Simulation summary

At the r2SCAN with spin–orbit coupling level, electrons in ScNbIr2Sb2 (Pmn21) (remark: The undoped crystal's own electrons and holes change the coefficient by 10 μV/K or more up to 10¹⁸ per cm³ at 600 K and up to 10¹⁹ at 900 K, and the second set's often at heavier doping and lower temperature too. Those values hang on the gap, and on giving electrons and holes the same relaxation time. HSE06 gives these bands a gap of 0.94 eV) shows a thermopower S with 1e+18 carriers/cm³ at 900 K of -105 μV K⁻¹, a thermopower S with 1e+19 carriers/cm³ at 900 K of -318 μV K⁻¹, a thermopower S with 1e+20 carriers/cm³ at 900 K of -255 μV K⁻¹ and a thermopower S with 1e+21 carriers/cm³ at 900 K of -90 μV K⁻¹.

At the r2SCAN with spin–orbit coupling level, holes in L12 Pt3Pb (Pm-3m, no. 221) (remark: The undoped crystal's own electrons and holes change the coefficient by 10 μV/K or more up to 10²¹ per cm³ at 300 K, up to 10²¹ at 600 K and up to 10²¹ at 900 K, and the second set's often at heavier doping and lower temperature too. Those values hang on the overlap, and on giving electrons and holes the same relaxation time. HSE06 gives these bands no gap) shows a thermopower S with 1e+18 carriers/cm³ at 900 K of 13 μV K⁻¹, a thermopower S with 1e+19 carriers/cm³ at 900 K of 13 μV K⁻¹, a thermopower S with 1e+20 carriers/cm³ at 900 K of 16 μV K⁻¹ and a thermopower S with 1e+21 carriers/cm³ at 900 K of 39 μV K⁻¹.

According to r2SCAN with spin–orbit coupling, electrons in SrCa3S4 (Cmmm) has a thermopower S with 1e+18 carriers/cm³ at 900 K of -646 μV K⁻¹, a thermopower S with 1e+19 carriers/cm³ at 900 K of -448 μV K⁻¹, a thermopower S with 1e+20 carriers/cm³ at 900 K of -255 μV K⁻¹ and a thermopower S with 1e+21 carriers/cm³ at 900 K of -95 μV K⁻¹.

According to r2SCAN with spin–orbit coupling, holes in WSiO5 (C2/c, no. 15) has a thermopower S with 1e+18 carriers/cm³ at 900 K of 823 μV K⁻¹, a thermopower S with 1e+19 carriers/cm³ at 900 K of 625 μV K⁻¹, a thermopower S with 1e+20 carriers/cm³ at 900 K of 427 μV K⁻¹ and a thermopower S with 1e+21 carriers/cm³ at 900 K of 230 μV K⁻¹.

At the r2SCAN with spin–orbit coupling level, electrons in 10H-zinc monosulfide shows a thermopower S with 1e+18 carriers/cm³ at 900 K of -438 μV K⁻¹, a thermopower S with 1e+19 carriers/cm³ at 900 K of -245 μV K⁻¹ and a thermopower S with 1e+20 carriers/cm³ at 900 K of -89 μV K⁻¹.

At the HSE06 with spin–orbit coupling level, holes in CaGa2As2 (R-3m, no. 166) shows a thermopower S with 1e+18 carriers/cm³ at 900 K of 78 μV K⁻¹, a thermopower S with 1e+19 carriers/cm³ at 900 K of 209 μV K⁻¹ and a thermopower S with 1e+20 carriers/cm³ at 900 K of 95 μV K⁻¹.

According to r2SCAN with spin–orbit coupling, electrons in zavaritskite (bismuthyl fluoride) has a thermopower S with 1e+18 carriers/cm³ at 900 K of -588 μV K⁻¹, a thermopower S with 1e+19 carriers/cm³ at 900 K of -390 μV K⁻¹, a thermopower S with 1e+20 carriers/cm³ at 900 K of -202 μV K⁻¹ and a thermopower S with 1e+21 carriers/cm³ at 900 K of -84 μV K⁻¹.

At the r2SCAN with spin–orbit coupling level, electrons in HgZnTe2 (Pmn2_1, no. 31) (remark: The undoped crystal's own electrons and holes change the coefficient by 10 μV/K or more up to 10¹⁸ per cm³ at 900 K, and the second set's often at heavier doping and lower temperature too. Those values hang on the gap, and on giving electrons and holes the same relaxation time. r2SCAN usually makes a gap too narrow. HSE06 gives these bands a gap of 0.69 eV) shows a thermopower S with 1e+18 carriers/cm³ at 900 K of -171 μV K⁻¹ and a thermopower S with 1e+19 carriers/cm³ at 900 K of -124 μV K⁻¹.